We ran B3LYP-D4/C-PCM on the third transition state in the aqueous cleavage of the Ge-Sn bond of Ge(OH)3-SnH3 (a cluster model of GeSn) by F⁻ (3 further explicit waters, etchant at 1 mol/L, associative path; at this point: Ge-O forms) and found that its Ge-Sn distance (bond to the leaving group) is 4.626 Å, its magnitude of the imaginary frequency is 75 cm-1, its Ge-O distance (forming bond) is 2.874 Å and its angle between the forming bond and the bond to the leaving group is 55 degrees.
When F atom loss from gaseous GaF3 to form GaF2 is calculated with r²SCAN-D4//ωB97X-D3(BJ) (remark: not checked against measurements), the bond dissociation energy at 0 K is 5.03 eV.
When the Hf_Al defect in the topmost plane of the Al-terminated (110) surface of Al3Ti is calculated with BEEF-vdW on rescaled rev-vdW-DF2 geometries (remark: the same calculation in rev-vdW-DF2 missed its lab check on pure metals), the substitution energy (Hf taken from solid Hf, Al returned to solid Al) is 1.27 eV and the segregation energy (from the like site 5.4 Å deep, negative if this site is favored) is 0.08 eV.
We ran r²SCAN + T-matrix and Boltzmann transport on Hf substituting for Si (HfSi) in zinc-blende GeSi (ordered model, charge q = 0, n_def = 1×10²⁰ cm⁻³) (remark: this method missed its lab check; the real, disordered material conducts heat much less well) and found that its mean phonon-defect scattering rate from the mass change alone (0.5 THz) is 0.044 ns⁻¹, its mean phonon-defect scattering rate from the mass change alone (1 THz) is 0.96 ns⁻¹, its mean phonon-defect scattering rate from the mass change alone (1.5 THz) is 9.6 ns⁻¹, its mean phonon-defect scattering rate from the mass change alone (2 THz) is 120 ns⁻¹, its mean phonon-defect scattering rate from the mass change alone (3 THz) is 56 ns⁻¹ and its mean phonon-defect scattering rate from the mass change alone (4 THz) is 36 ns⁻¹.
We ran TASK on r²SCAN+rVV10 geometries on a shorted capacitor of polar (Pca21) Hf0.5Zr0.5O2 (111) between Ru(0001) electrodes (6 cation planes thick, ordered alloy, hcp Ru strained to fit the film, abrupt single-domain model, polarization counted from cubic fluorite, with 1 O added for each outermost cation at its top interface, polarized toward the top interface) (remark: not checked against measurements) and found that its shift of the top interface's electron barrier from the stoichiometric interface's is 0.73 eV.
We ran HSE06 on N on Ge's site in GeSi3 (space group P-4m2) (an ordered alloy) (remark: this method missed its lab check) and found that its transition level above valence band (+1/0) is 0.30 eV, its transition level below conduction band (+1/0) is 0.62 eV, its transition level above valence band (0/-1) is 0.78 eV and its transition level below conduction band (0/-1) is 0.14 eV.
When an O atom (neighbours Zn at 2.12 Å (which has 4 O), In at 2.13 Å (5 O), In at 2.16 Å (5 O), Zn at 2.17 Å (5 O); 2.27 Å from the defect) at an O vacancy (charge +2; the missing O was bonded to 1 In and 3 Zn; nearest metals Zn at 2.0 Å, In at 2.3 Å, Zn at 2.4 Å, Zn at 2.5 Å and In at 3.6 Å) in a-InGaZnO (In:Ga:Zn = 5:1:6) is calculated with r2SCAN (remark: not checked against measurements; a learned potential made the glass; without the cell's charged background, about 0.2 eV higher per unit of positive charge; with the core hole its sign may differ), the initial-state O 1s binding-energy shift (relative to its element's mean in the defect-free film) is 0.49 eV and the initial-state O 1s binding-energy shift (relative to the same atom without the defect) is 0.85 eV.
We ran optB88-vdW//rev-vdW-DF2 on MoOCl4 on H/Mo(110) at an H precoverage of 10.7 atoms/nm² (1.12 nm² of surface per periodic cell) (remark: the same calculation in rev-vdW-DF2 missed its lab check on clean surfaces; an adsorbed state may be short-lived; it may split as it lands) and found that its adsorption energy (negative if bound) is -4.37 eV and its change in adsorption energy from the clean surface (positive if weaker) is 1.61 eV.
When the gas-phase reaction SnF4(OMe2) → SnF4 + Me2O is calculated with a collision-limit estimate on PBE0-D3(BJ) (remark: not checked against measurements), the log10 of an upper bound on the high-pressure rate constant in s⁻¹ (200 °C) is 8.9, the log10 of an upper bound on the high-pressure rate constant in s⁻¹ (300 °C) is 10.4 and the log10 of an upper bound on the high-pressure rate constant in s⁻¹ (400 °C) is 11.5.
When an H atom (neighbours Ga at 1.56 Å (which has 3 O), In at 2.42 Å (5 O); nearest O at 2.43 and 2.55 Å) at interstitial H (charge -1; as H on metal; nearest metals Ga at 1.6 Å, Ga at 2.4 Å, In at 2.4 Å, Zn at 2.5 Å and Zn at 3.2 Å) in a-InGaZnO (In:Ga:Zn = 1:1:2) is calculated with LAK on r²SCAN geometries (remark: such values missed their lab check, which had only other elements; a learned potential made the glass; usually not the lowest form at this charge), the quadrupole coupling C_Q of ²H is 0.075 MHz and the field-gradient asymmetry η is 0.01.
We ran r²SCAN-D4/SMD//B3LYP-D4 with no outer waters and a literature proton hydration energy on the aqueous half-reaction [V(OH)(H2O)5]²⁺ + e⁻ ⇌ [V(OH)(H2O)5]⁺ (remark: the same calculation in ωB97M-V/SMD missed its lab check; the method's mean absolute error on like measurements is 0.26 V) and found that its standard reduction potential vs SHE is -0.74 V.
When the gas-phase reaction MoBr4 + SiH4 → MoHBr3 + SiH3Br is calculated with r²SCAN-D4//PBE0-D3(BJ) (remark: not checked against measurements; oxidative addition wasn't searched), the activation enthalpy at 298 K (one step, from separated reactants) is 92.8 kJ/mol.
We ran DD-RSH-CAM on Ba substituting for B (BaB) in h-BN (space group No. 194) (remark: this method missed its lab check on levels) and found that its zero phonon line (electron capture at charge 0) is 3.97 eV, its relaxation energy (electron capture at charge 0) is 0.83 eV, its mean phonon energy (electron capture at charge 0) is 122 meV, its classical barrier to nonradiative capture (electron capture at charge 0) is 2.96 eV, its emission peak if radiative (electron capture at charge 0) is 3.14 eV and its emission width at 300 K (electron capture at charge 0) is 0.76 eV.
When an O vacancy with 2 N in place of 2 O beside it near the interface of amorphous Al2O3 on amorphous In3GaZn2O8 (0.4 Å into the amorphous In3GaZn2O8 from interface 1) is calculated with HSE06 (remark: one site in one model; this method missed its lab check), the isotropic N-14 hyperfine coupling of the atom with the most spin (charge state +1) is 29.7 MHz.
When the reaction [C6H6N]* + Mo(MeCp)(CO)2(NO) → [C6H6N]Mo(MeCp)(CO)(NO)* + CO (Mo(MeCp)(CO)2(NO) = dicarbonyl(methylcyclopentadienyl)(nitrosyl)molybdenum) at a full inhibitor layer of aniline (bound by aniline + OH* → C6H6N* + H2O; 4.5 per nm²), less one molecule per cell, on non-crystalline Al2O3 with 7.2 surface OH groups per square nanometer (1.11 nm² supercell, gas pressure 10 Pa) is calculated with transition-state theory on ωB97M-V//r²SCAN+rVV10 (remark: not checked against measurements; an unconfirmed saddle; one patch of a glass that a learned potential made; the slab has a lower form; with estimated vibrations), the Arrhenius activation energy of the reaction from the adsorbed state (250 °C) is 1.79 eV, the log10 of the rate constant of the reaction from the adsorbed state in s⁻¹ (250 °C) is -5.9, the log10 of the reverse rate constant in s⁻¹ (250 °C) is 0.8 and the log10 of the reaction probability per collision (250 °C) is -18.0.
We ran HSE06 + Boltzmann transport with a constant mean free path on Rb2Hg7 (space group P-3m1) (r2SCAN structure) (remark: the same calculation in r2SCAN missed its lab check) and found that its ordinary weak-field Hall coefficient at 295 K (negative if electron-like) (field along a) is -3.01 ×10⁻¹⁰ m³/C, its ordinary weak-field Hall coefficient at 295 K (negative if electron-like) (field along c) is 2.25 ×10⁻¹⁰ m³/C and its ordinary weak-field Hall coefficient at 295 K (negative if electron-like) (averaged over directions) is -1.26 ×10⁻¹⁰ m³/C.
We ran rev-vdW-DF2 on the transition state for diffusion of N into the Al-terminated θ-CuAl2(001) surface (N at 1.4 at./nm², between its strongest binding sites 0 to 2.15 Å and 2.15 to 5 Å under the surface) and found that its largest displacement of a host atom is 0.49 Å and its strain energy of the host lattice is 0.81 eV.
We ran r²SCAN molecular dynamics on one impact of a neutral 35 eV Ar atom on Cl/Si(100)-(2×1) (two Cl per dimer, one on each atom) (incident along the normal, aimed at a point 0.1 Å from the highest atom, which is Cl, on a line that passes 0.10 Å from Cl 1.9 Å above the top and 0.67 Å from Si at the top, slab at 0 K) (remark: one trajectory, not a mean) and found that its kinetic energy of the atoms that stay (at the run's end, after 534 fs) is 7.69 eV, its gain in potential energy (at the run's end, after 534 fs) is 15.49 eV and its energy carried off by the damping that stands for the surrounding solid (at the run's end, after 534 fs) is 11.10 eV.
We ran HSE06 (partly with r²SCAN force constants) + T-matrix and Boltzmann transport on an interstitial Ni atom (Ni_i) in GaAs (neutral, defect concentration 1 × 10²⁰ cm⁻³) (remark: the same calculation in r2SCAN missed its lab check) and found that its mean phonon-defect scattering rate from the force-constant change alone (0.5 THz) is 0.012 ns⁻¹, its mean phonon-defect scattering rate from the force-constant change alone (1 THz) is 0.25 ns⁻¹, its mean phonon-defect scattering rate from the force-constant change alone (1.5 THz) is 2.7 ns⁻¹, its mean phonon-defect scattering rate from the force-constant change alone (2 THz) is 34 ns⁻¹, its mean phonon-defect scattering rate from the force-constant change alone (3 THz) is 44 ns⁻¹ and its mean phonon-defect scattering rate from the force-constant change alone (4 THz) is 24 ns⁻¹.
When the reaction BuSH → SBu* + H* (by S-H scission; BuSH = butanethiol) on pristine TiC(100) (cell footprint 1.21 nm²) is calculated with rev-vdW-DF2//r²SCAN+rVV10 (remark: r2SCAN+rVV10 missed its lab check on barriers), the activation barrier (from the adsorbed state) is 0.33 eV and the transition-state energy (relative to the separated reactants) is -0.62 eV.
We ran r²SCAN+rVV10 on one In atom on free-standing graphene with a trivacancy (where it lands) and found that its Bader charge of In is 0.61 e, its Hirshfeld moment of In is 0.00 μB, its net spin moment is 0 μB and its shortest In-C distance is 2.30 Å.
We ran r2SCAN on a native Si interstitial (Si_i) in Zr2Si (space group No. 140) (remark: this method missed its lab check on diffusion in compounds; a lower path may exist) and found that its migration barrier (in the basal plane) is 1.38 eV, its activation energy of diffusion, formation plus migration (in the basal plane, stoichiometric crystal at 300 °C) is 5.33 eV and its migration barrier counted from the lowest metastable state on its path (in the basal plane) is 1.28 eV.
We ran LDA on HfO2 in the tetragonal P42/nmc structure with Sc replacing 6.25% of the cations, charge-balanced by vacancies on 1.56% of the O sites (0% biaxial strain relative to the polar phase's (001) plane, lowest-energy orientation for this phase, one Hf30Sc2O63 SQS cell) (remark: not checked against measurements; the tetragonal cell is distorted, and is tetragonal only on average) and found that its mean optical permittivity is 5.11.
We ran r²SCAN+rVV10 with PBEsol's Born charges and ε∞ on (Al, F) co-doped rutile TiO2 with 1 Al replacing Ti and 1 F replacing O in 8 formula units (film orientation: (110), biaxial strain: 0%, space group: Cm, configuration: lowest in energy found, axes: ideal rutile with a ≤ b, conditions: single domain, 0 K, fixed strain) (remark: this method missed its lab check; the field probably drives it into or near another form; the cell is polar, so this may be a frozen ferroelectric's response; r2SCAN+rVV10 missed a lab check of how strain shifts anatase's soft mode; undoped rutile TiO2 comes out much too soft) and found that its polarization induced by 1 MV/cm (normal to the film, in the softer sense) is 16.52 μC/cm² and its energy density stored at 1 MV/cm (normal to the film, in the softer sense) is 9.46 J/cm³.